{"compound": "regular Si-Si bond near the SiO2/Si0.5Ge0.5(001) interface with Si0.5Ge0.5 strained to Si", "system": "1.6 Å into the Si0.5Ge0.5 from interface 1, total charge 0, reaction: Si-Si + HCl → Si-Cl + H-Si", "method": "RPBE", "remark": "one path at one site in one model; not checked against measurements", "ΔE_IS vs. neutral site + HCl(g) [eV]": 1.29, "ΔE_FS vs. neutral site + HCl(g) [eV]": 1.94}